compound; case; method; remark; result
C_Si substitutional defect at the Σ11 (113) symmetric [1-10]-tilt grain boundary in fluorite NiSi2; A = 0.72 nm² per solute; RPBE; "not checked against measurements; the solute relaxes over 1 Å off that site"; segregation energy from its most stable form, off the lattice sites beside an empty Si site, in bulk NiSi2 (negative if bound) (most stable site) -1.82 eV
C replacing Si at the NiSi2(111)/TiN(111) coincidence interface (Si-terminated NiSi2, Ti-terminated TiN); solute at an Si site, 0.4 Å from the interface plane, 0.88 nm² of interface per solute atom, matching 7:12 surface unit cells, rotated 10.9°, TiN at -2.8% and -2.8% strain; DFT-r2SCAN; "not checked against measurements; an idealized interface, with no sites tried inside the TiN"; segregation energy from its most stable form, off the lattice sites beside an empty Si site, in bulk NiSi2 (negative if bound) -1.14 eV